Task: estimate the PBEsol result for BaAl2HfO6 (I-42m) (remark: doubtful).
Answer: mean distance from the Hf site to its 4 nearest neighbours 2.094 Å

Q: What does PBE give for HfGeSiO6 (P2)?
A: The mean distance from the Hf site to its 4 nearest neighbours is 1.939 Å.